Computed values

gallium zinc oxide (amorphous, 1 Ga per 5 Zn), Ga atom (bonded to 4 O; 3.48 Å from the defect) at interstitial H (charge -1; as H on metal; nearest metals Zn at 1.6 Å, Zn at 1.8 Å, Zn at 1.9 Å, Zn at 3.3 Å and Zn at 3.4 Å); LAK on r²SCAN geometries (remark: such values missed their lab check; a learned potential made the glass; usually not the lowest form at this charge; the sign means little, as η is near 1); NQCC C_Q for Ga-71 -13.0 MHz
gallium zinc oxide (amorphous, 1 Ga per 2 Zn), Ga atom (bonded to 4 O; 3.97 Å from the defect) at an O vacancy (charge +2; the missing O was bonded to 4 Zn; nearest metals Zn at 2.2 Å, Zn at 2.6 Å, Zn at 3.0 Å, Ga at 3.1 Å and Zn at 3.2 Å); HSE06 on r²SCAN geometries (remark: such values missed their lab check; a learned potential made the glass); NQCC C_Q for Ga-71 10.9 MHz
gallium zinc oxide (amorphous, 5 Ga per 1 Zn), Ga atom (bonded to 4 O and 1 H; to 4 O without the defect; 2.18 Å from the defect) at interstitial H (charge -1; as H on metal; nearest metals Ga at 1.7 Å, Ga at 2.0 Å, Ga at 2.2 Å, Ga at 2.7 Å and Ga at 2.9 Å); HSE06 on r²SCAN geometries (remark: such values missed their lab check; a learned potential made the glass; usually not the lowest form at this charge); NQCC C_Q for Ga-71 -20.6 MHz
amorphous InGaZnO4, Ga atom (bonded to 4 O; 2.81 Å from the defect) at interstitial H (charge +1; as a hydroxyl; nearest metals Zn at 2.3 Å, Zn at 2.6 Å, Zn at 2.6 Å, Zn at 2.7 Å and Ga at 2.8 Å); LAK on r²SCAN geometries (remark: such values missed their lab check; a learned potential made the glass); NQCC C_Q for Ga-71 10.0 MHz
amorphous InGaZnO_x (In/Ga/Zn molar ratio 2/1/1), Ga atom (bonded to 5 O; to 4 O without the defect; 3.90 Å from the defect) at an O vacancy (charge 0; the missing O was bonded to 2 In and 1 Ga; nearest metals Ga at 1.6 Å, In at 1.7 Å, In at 2.2 Å, Zn at 3.8 Å and In at 3.9 Å); r²SCAN (remark: such values missed their lab check; a learned potential made the glass); NQCC C_Q for Ga-71 25.9 MHz; EFG asymmetry parameter η 0.74
amorphous InGaZnO_x (In/Ga/Zn molar ratio 1/3/2), Ga atom (bonded to 4 O at 1.81 to 1.92 Å), pristine structure from quench run 1; r²SCAN (remark: such values missed their lab check; a learned potential made the glass); NQCC C_Q for Ga-71 -14.6 MHz; EFG asymmetry parameter η 0.47
amorphous InGaZnO_x (In/Ga/Zn molar ratio 1/2/1), Ga atom (bonded to 4 O; 3.48 Å from the defect) at an O vacancy holding two H (charge 0; as two H on metals; the missing O was bonded to 1 In, 2 Ga and 1 Zn; nearest metals Zn at 1.9 Å, Ga at 2.0 Å, In at 2.2 Å, Ga at 3.0 Å and Ga at 3.2 Å); HSE06 on r²SCAN geometries (remark: such values missed their lab check; a learned potential made the glass; includes a lasting rearrangement of the glass); NQCC C_Q for Ga-71 23.4 MHz
Ga$_{2}$O$_{3}$ (amorphous), Ga atom (bonded to 5 O; 2.70 Å from the defect) at interstitial H (charge -1; as a hydroxyl; nearest metals Ga at 2.5 Å, Ga at 2.5 Å, Ga at 2.6 Å, Ga at 2.7 Å and Ga at 2.7 Å); LAK on r²SCAN geometries (remark: such values missed their lab check; a learned potential made the glass; metals trap two of the electrons, and in HSE06 such forms are almost never as stable as charge +1; includes a lasting rearrangement of the glass); NQCC C_Q for Ga-71 9.9 MHz
indium gallium oxide (amorphous, 1 In per 2 Ga), Ga atom (bonded to 4 O; to 5 O without the defect; 2.03 Å from the defect) at an O vacancy holding one H (charge +1; as H on metal; the missing O was bonded to 1 In and 2 Ga; nearest metals Ga at 1.9 Å, Ga at 2.0 Å, In at 2.3 Å, In at 3.3 Å and Ga at 3.5 Å); LAK on r²SCAN geometries (remark: such values missed their lab check; a learned potential made the glass); NQCC C_Q for Ga-71 -27.6 MHz
amorphous InGaZnO_x (In/Ga/Zn molar ratio 5/1/6), Ga atom (bonded to 4 O; 3.89 Å from the defect) at an O vacancy holding one H (charge +1; as H on metal; the missing O was bonded to 2 In and 2 Zn; nearest metals Zn at 2.0 Å, In at 2.2 Å, Zn at 2.2 Å, In at 2.3 Å and Ga at 3.7 Å); r²SCAN (remark: such values missed their lab check; a learned potential made the glass); NQCC C_Q for Ga-71 18.8 MHz; EFG asymmetry parameter η 0.27
amorphous In-Ga-Zn oxide (In:Ga:Zn = 1:4:1), Ga atom (bonded to 4 O; 3.53 Å from the defect) at an O vacancy holding two H (charge 0; as two H on metals; the missing O was bonded to 3 Ga; nearest metals Ga at 1.8 Å, Ga at 2.0 Å, Ga at 2.4 Å, Ga at 2.8 Å and Zn at 3.2 Å); HSE06 on r²SCAN geometries (remark: such values missed their lab check; a learned potential made the glass); NQCC C_Q for Ga-71 24.8 MHz
amorphous InGaZnO_x (In/Ga/Zn molar ratio 2/2/1), Ga atom (bonded to 4 O; 3.89 Å from the defect) at interstitial H (charge -1; as a hydroxyl; nearest metals Zn at 2.4 Å, Zn at 2.5 Å, In at 2.8 Å, In at 2.9 Å and In at 2.9 Å); r²SCAN (remark: such values missed their lab check; a learned potential made the glass; metals trap two of the electrons, and in HSE06 such forms are almost never as stable as charge +1; includes a lasting rearrangement of the glass); NQCC C_Q for Ga-71 22.3 MHz; EFG asymmetry parameter η 0.77
amorphous In-Ga-Zn oxide (In:Ga:Zn = 4:2:3), Ga atom (bonded to 4 O at 1.82 to 1.88 Å), defect-free, quenched sample 3; r²SCAN (remark: such values missed their lab check; a learned potential made the glass); NQCC C_Q for Ga-71 14.3 MHz; EFG asymmetry parameter η 0.20
indium gallium oxide (amorphous, 1 In per 5 Ga), Ga atom (bonded to 4 O at 1.82 to 1.87 Å) (the higher in coupling of 2 such), pristine structure from quench run 1; r²SCAN with semicore states (remark: such values missed their lab check; a learned potential made the glass); NQCC C_Q for Ga-71 8.3 MHz
amorphous In-Ga-Zn oxide (In:Ga:Zn = 1:3:6), Ga atom (bonded to 4 O; 3.18 Å from the defect) at interstitial H (charge -1; as a hydroxyl; nearest metals Zn at 2.5 Å, Zn at 2.5 Å, Zn at 2.6 Å, Zn at 2.8 Å and Zn at 3.0 Å); r²SCAN (remark: such values missed their lab check; a learned potential made the glass; it may ionize in a larger cell; metals trap two of the electrons, and in HSE06 such forms are almost never as stable as charge +1); NQCC C_Q for Ga-71 12.5 MHz; EFG asymmetry parameter η 0.19